HSE06 hybrid DFT gives O-site As in β-gallium sesquioxide (C2/m) (threefold-coordinated O site (two tetrahedral Ga neighbors), +1 charge state) an on-site force constant of As (softest direction) of 19.3 eV/Å², an on-site force constant of As (intermediate direction) of 22.4 eV/Å² and an on-site force constant of As (stiffest direction) of 26.5 eV/Å².